Calculated properties

| Formula | Symmetry | System | Functional | Result |
|---|---|---|---|---|
| Ti2NbCN2 | Immm | - | PBE+D2 | density of states within about 0.4 eV of the Fermi energy 0.377 states/eV per atom |
| ZrPtSi2 | Pmc21 | (010) surface, 20.8 Å film | PBEsol | surface formation energy 2.5 J/m^2 |
| ordered W0.8Mo0.2N | P-6m2 | boron incorporated on the nitrogen sublattice (BN) (site 1 of 3), 1 in 20 | PBEsol | energy of substitution -1.1 eV |
| NbS2 | P63/mmc | sheet, 2 layers | PBE+D3(BJ) | work function Φ 6.1 eV |